- AgAu₅ (Cmmm, orthorhombic), +1% [010] uniaxial strain, lateral dimensions fixed: DFT-r2SCAN nearest-neighbor distance averaged over all atoms 2.892 Å, minimum first-shell coordination distance d_min of Ag 2.892 Å, distance from Ag to its farthest first-shell neighbor 2.936 Å
- silica (Ibam, orthorhombic), -2.4% biaxial strain parallel to (010): DFT (LDA) calculated electronic band gap 5.68 eV [lab value: unstrained SiO2 (amorphous, fused silica): band gap = 9.0 eV (298 K)]